Calculated properties

harmonic transition-state theory on optB88-vdW//rev-vdW-DF2 run on the reaction Al(CH3)3* → Al(CH3)2* + CH3* on Al/Sc-terminated Al3Sc(111) precovered with 4.3 N(CH3)2 per nm², 1.16 nm² cell (remark: the same calculation in rev-vdW-DF2 missed its lab check on clean surfaces' barriers; the saddle has no imaginary mode on a rigid slab; the layer rearranges into a higher form than its reference, and a lower one may exist; the barrier may be too low, as DFT didn't follow the whole path) finished: log10 of the reverse reaction rate per site in s⁻¹ at unit coverages and 300 °C = 1.2, log₁₀ of the reaction probability per gas-surface collision at 300 °C, without blocking by the layer = -9.9
harmonic transition-state theory on r²SCAN+rVV10//rev-vdW-DF2 run on elementary step N2O* → NO* + N* on CH2CHCH2-covered Mo(110) with 2.7 preadsorbed CH2CHCH2 per nm², A = 1.12 nm² (remark: the same calculation in rev-vdW-DF2 missed its lab check on clean surfaces' barriers) finished: log10 of the reverse reaction rate per site in s⁻¹ at unit coverages and 300 °C = -9.6, log₁₀ of the reaction probability per gas-surface collision at 300 °C, without blocking by the layer = 0.0
harmonic transition-state theory on RPBE//rev-vdW-DF2 run on the reaction Ru(PF3)3* → Ru(PF3)2* + PF3* on Al/Ru-terminated RuAl(110) (remark: a pose with a barely broken bond is lower) finished: log10 of the reverse reaction rate per site in s⁻¹ at unit coverages and 300 °C = 5.5
harmonic transition-state theory on r²SCAN+rVV10//rev-vdW-DF2 run on reaction NiCp(NO)* + H* → Ni(NO)* + CpH* on Al-terminated NiAl(100) (remark: the same calculation in rev-vdW-DF2 missed its lab check on barriers; only an estimate, as no saddle converged) finished: log10 of the reverse reaction rate per site in s⁻¹ at unit coverages and 300 °C = -3.3
harmonic transition-state theory on rev-vdW-DF2 run on SiH2Cl2* → SiH2Cl* + Cl* step on Ni/Si-terminated NiSi(111) carrying 1.9 preadsorbed N,N'-dimethylacetamidinate (Me-amd) ligands per nm², 1.54 nm² cell, Me-amd: N,N'-dimethylacetamidinate (remark: this method missed its lab check on clean surfaces' barriers; the layer rearranges into a higher form than its reference, and a lower one may exist; the search may have missed a lower arrangement of the layer; getting through the layer probably has a higher barrier; an earlier saddle may be higher) finished: log10 of the reverse reaction rate per site in s⁻¹ at unit coverages and 300 °C = 3.2
harmonic transition-state theory on RPBE//rev-vdW-DF2 run on transfer of CH3 from adsorbed Si(CH3)3(OC(CH3)(CHC(CH3)(O))) to the Cu(111) surface to leave adsorbed Si(CH3)2(OC(CH3)(CHC(CH3)(O))) finished: log10 of the reverse reaction rate per site in s⁻¹ at unit coverages and 300 °C = 2.3, log10 of the reactive uptake coefficient per gas-surface collision at T = 300 °C = -31.7
harmonic transition-state theory on rev-vdW-DF2 run on reaction Ru(C2H5)(Cp)* → Ru(Cp)* + C2H5* on Ru(10-11) (remark: this method missed its lab check on barriers; the barrier may be too low, as DFT didn't follow the whole path; the barrier may be far too high, as the path may not begin at the reactant's lowest pose) finished: log10 of the reverse reaction rate per site in s⁻¹ at unit coverages and 300 °C = 3.9
harmonic transition-state theory on r²SCAN+rVV10//rev-vdW-DF2 run on the reaction AlH(CH3)2Cl* → AlH(CH3)2* + Cl* on Al/Cu-terminated θ-CuAl2(101) (remark: the same calculation in rev-vdW-DF2 missed its lab check on barriers) finished: log10 of the reverse reaction rate per site in s⁻¹ at unit coverages and 300 °C = 8.9
harmonic transition-state theory on RPBE//rev-vdW-DF2 run on transfer of one hydrogen atom from CH3CH2OH* to the surface, leaving CH3CHOH*, on Rh(111) initially covered with 1.9 Cp rings/nm², A = 1.57 nm² finished: log10 of the reverse reaction rate per site in s⁻¹ at unit coverages and 300 °C = 8.7
harmonic transition-state theory on RPBE//rev-vdW-DF2 run on dissociation of adsorbed SiH2F2 into adsorbed SiH2F and F on the Co/Si-terminated CoSi2(110) surface (remark: a lower path, on which other bonds change too, may exist; it probably has a faster way to split; a reactant or product has no intact minimum) finished: log10 of the reverse reaction rate per site in s⁻¹ at unit coverages and 300 °C = -0.5
harmonic transition-state theory on RPBE//rev-vdW-DF2 run on CH3CH2I(ads) → CH2CH2I(ads) + H(ads) on MeCp-covered Ir(111) (1.9 MeCp/nm²), A = 1.61 nm² (remark: further bonds break past the saddle) finished: log10 of the reverse reaction rate per site in s⁻¹ at unit coverages and 300 °C = 11.8
harmonic transition-state theory on RPBE//rev-vdW-DF2 run on reaction Ni(EtCp)* + H* → Ni* + EtCpH* on Al-terminated Ni2Al3(10-11), EtCpH: 1-ethylcyclopentadiene (remark: the surface itself rearranges; the saddle is only one stage's, and another may be higher; a lower minimum than the products' lies just after the saddle; DFT didn't follow the whole path) finished: log10 of the reverse reaction rate per site in s⁻¹ at unit coverages and 300 °C = -3.2